Calculated properties

Calculations on an interstitial C atom in Ni₄UAs₂ (P4₂/mnm) with r2SCAN yield a binding energy for single-C insertion of -1.87 eV, a ΔV on adding one C atom of 10.9 Å³ and a net cell magnetic moment change ΔM for one added C atom of 0.21 Bohr magnetons.
Calculations on Te₁₇Se₁₂ (P1) with HSE06 yield a calculated min. direct gap of 1.03 eV.
Calculations on the (0001) surface of CoAlO3 (P63/mmc) (no spin) with r2SCAN (remark: may be polar) yield a specific surface energy of 2.01 J m-2.
With r2SCAN+rVV10, we obtain for Bi3Te (Pmm2) a net spin moment of 0.00 μ_B/atom.
With r2SCAN+rVV10, we obtain for Cd3S2Cl2 (R-3m) an atomic volume of 22.0 Å³/atom.
With r2SCAN, we obtain for the (110) HfCuCsS₃ surface (Cmcm) a specific surface energy of 0.50 J m-2.
Calculations on AlLaBr₆ (C2/c) with HSE06 yield a calculated min. direct gap of 4.66 eV.
With r2SCANh, we obtain for NaCaMg₄Cr₄Si₅O₂₄As (I4̄c2) a maximum local magnetic moment of 2.42 Bohr magnetons, a magnetisation μ_0M of 0.00 T and a magnetic energy difference ΔE = E_other − E_FM (lowest-energy other order) of -1 meV per magnetic atom.
Calculations on KCl (F-43m) with r2SCAN+rVV10 yield a mass per unit volume of 1.47 g/cc and a cohesion energy of 3.23 eV atom⁻¹. Experiment gives KCl (Fm-3m) a cohesive energy of 669 kJ/mol (enthalpy of atomization). Experiment gives KCl (sylvine, Fm-3m) a density of 1984 kg/m³.
With r2SCAN+rVV10, we obtain for Na3CoAu2Sn3 (P-62m) an atomic volume of 20.3 Å³/atom.
With HSE06, we obtain for Cd₃PbSi₂O₉ (P2₁/c) a calculated min. direct gap of 2.71 eV and a calculated band gap in the presence of spin-orbit coupling of 2.64 eV.
With r2SCAN+D4, we obtain for (C₁₆H₁₇ONSe)(C₁₆H₁₇O₂N) (P1) an atomic volume of 9.0 Å³/atom.
With the study of adsorption in HSE06+D4 (starting from r2SCAN's structures), we obtain for the (102) surface of chalcopyrite TlCuS2 (I-42d) a H* adsorption energy ΔE_ads (hybrid DFT, HSE06+D4) of -0.37 eV.
With RPA, on RPBE's structures, we obtain for the (001) Mo₂Zr₇Sc₃N₁₂ surface (C2/m) (sites: 2) a CO adsorption energy E_ads calculated within the random-phase approximation (RPA) of -1.07 eV.
Calculations on Li₅K₂₇Si₃₂ (P1) with HSE06 yield a calculated band-gap energy of 2.22 eV.
Calculations on the (100) Ag₃Pt surface (Pm3̄m) with r2SCAN yield a specific surface energy of 1.28 J m-2.
With r2SCAN+U+rVV10, we obtain for Mo₃KCsO₁₀ (Pnma) a K_0 of 34 GPa.
With r2SCAN, we obtain for a neutral Ag vacancy defect in Hg₂AgZr₅ (P4₂/mcm) a change in total cell magnetization due to one vacancy of 0.00 Bohr magnetons.
With HSE06, we obtain for Sc₂Sr₂O₅ (C2/m) a calculated min. direct gap of 5.29 eV.
Calculations on Tl2TiF6 (R-3m) with r2SCAN yield a modulus of rigidity (G) of 7 GPa and a Young's modulus (Y) of 19 GPa.
Calculations on In₈Ag₈AsTe₇S₇At (P1) with HSEsol yield an E_f of -0.40 eV atom⁻¹.
With RPBE, we obtain for the (111) surface of Mg4MnRh6P6 (Im-3m) an E_ads(O) from RPBE of -0.19 eV, a CO adsorption energy (RPBE) of -1.14 eV and a ΔE(*O) − ΔE(*CO) (GGA-RPBE) of 0.95 eV.
Calculations on TcAgSr₂O₆ (P2₁/c) with HSE06 yield a calculated min. direct gap of 1.36 eV and a calculated band gap in the presence of spin-orbit coupling of 1.33 eV.
With HSE06+D3, we obtain for Bi₅TlB₁₀O₂₄ (P1̄) a net spin moment of 0.00 μ_B/atom.